We ran RPBE on the (111) surface of ZrRuSb [F-43m] and found that its adsorption energy of atomic carbon at the GGA-RPBE level is 2.27 eV.
When the (110) surface of Rh2GaAl [Fm-3m] is calculated with RPBE, the adsorption energy of atomic carbon at the GGA-RPBE level is 3.15 eV, the adsorption energy of CH3 calculated with the RPBE functional is 1.00 eV and the difference in adsorption energy (C minus CH3) calculated with the RPBE functional is 2.16 eV.
When a (001)-oriented ThCr2Si2-type LaCo2P2 surface is calculated with RPBE, the adsorption energy of atomic carbon at the GGA-RPBE level is 3.12 eV, the adsorption energy of CH3 calculated with the RPBE functional is 0.24 eV and the difference in adsorption energy (C minus CH3) calculated with the RPBE functional is 2.88 eV.
When a (001)-oriented GdZrSb surface [I4/mmm] is calculated with RPBE, the adsorption energy of atomic carbon at the GGA-RPBE level is 3.43 eV.
We ran RPBE on a (0001)-oriented PtB surface [P-3m1] and found that its adsorption energy of atomic carbon at the GGA-RPBE level is 3.54 eV, its adsorption energy of CH3 calculated with the RPBE functional is 0.31 eV and its difference in adsorption energy (C minus CH3) calculated with the RPBE functional is 3.23 eV.
When a (111)-oriented NdNiC2 surface [Amm2] is calculated with RPBE, the adsorption energy of atomic carbon at the GGA-RPBE level is 2.43 eV.
When a (10-12)-oriented ScCuPb surface [P63mc] is calculated with RPBE, the adsorption energy of atomic carbon at the GGA-RPBE level is 2.04 eV, the adsorption energy of atomic oxygen at the GGA-RPBE level is -2.27 eV and the RPBE adsorption energy of C relative to that of O is 4.31 eV.
When a (001)-oriented TbNiSb2 surface [P4/nmm] is calculated with RPBE, the adsorption energy of atomic carbon at the GGA-RPBE level is 3.62 eV, the adsorption energy of atomic oxygen at the GGA-RPBE level is -0.95 eV and the RPBE adsorption energy of C relative to that of O is 4.57 eV.
We ran RPBE on a (210)-oriented HoRhZn surface [Pnma] and found that its adsorption energy of atomic carbon at the GGA-RPBE level is 3.25 eV.
When a (110)-oriented Pd4P surface [P-421c] is calculated with RPBE, the adsorption energy of atomic carbon at the GGA-RPBE level is 2.66 eV.
We ran RPBE on the (001) surface of NiRhSb2Te2 [P21] and found that its adsorption energy of atomic carbon at the GGA-RPBE level is 4.15 eV, its adsorption energy of CH3 calculated with the RPBE functional is 0.81 eV and its difference in adsorption energy (C minus CH3) calculated with the RPBE functional is 3.34 eV.
We ran RPBE on the (131) surface of Pd2PtZn3 [Cmmm] and found that its adsorption energy of atomic carbon at the GGA-RPBE level is 3.95 eV, its adsorption energy of CH3 calculated with the RPBE functional is 0.94 eV and its difference in adsorption energy (C minus CH3) calculated with the RPBE functional is 3.01 eV.
We ran RPBE on a (110)-oriented PrNiP2 surface [I-4m2] and found that its adsorption energy of atomic carbon at the GGA-RPBE level is 3.20 eV.
When a (0001)-oriented LaPt6B2 surface [R-3m] is calculated with RPBE, the adsorption energy of atomic carbon at the GGA-RPBE level is 3.64 eV, the adsorption energy of CH3 calculated with the RPBE functional is 0.65 eV and the difference in adsorption energy (C minus CH3) calculated with the RPBE functional is 2.99 eV.
When a (0001)-oriented WFeP2 surface [P63/mmc] is calculated with RPBE, the adsorption energy of atomic carbon at the GGA-RPBE level is 2.32 eV, the adsorption energy of atomic oxygen at the GGA-RPBE level is -0.48 eV and the RPBE adsorption energy of C relative to that of O is 2.80 eV.
When a (11-20)-oriented Ni2Al2Si surface [P3m1] is calculated with RPBE, the adsorption energy of atomic carbon at the GGA-RPBE level is 3.05 eV, the adsorption energy of atomic oxygen at the GGA-RPBE level is -0.87 eV and the RPBE adsorption energy of C relative to that of O is 3.92 eV.
We ran RPBE on the (110) surface of Heusler Ni2MnSb [Fm-3m] and found that its adsorption energy of atomic carbon at the GGA-RPBE level is 2.21 eV, its adsorption energy of atomic oxygen at the GGA-RPBE level is 0.09 eV and its RPBE adsorption energy of C relative to that of O is 2.12 eV.
When a (0001)-oriented MgRh3Te6 surface [R-3] is calculated with RPBE, the adsorption energy of atomic carbon at the GGA-RPBE level is 4.71 eV, the adsorption energy of CH3 calculated with the RPBE functional is 0.68 eV and the difference in adsorption energy (C minus CH3) calculated with the RPBE functional is 4.03 eV.
We ran RPBE on a (111)-oriented ZrPd3 surface [Pm-3m] and found that its adsorption energy of atomic carbon at the GGA-RPBE level is 3.77 eV, its adsorption energy of CH3 calculated with the RPBE functional is 0.99 eV and its difference in adsorption energy (C minus CH3) calculated with the RPBE functional is 2.79 eV.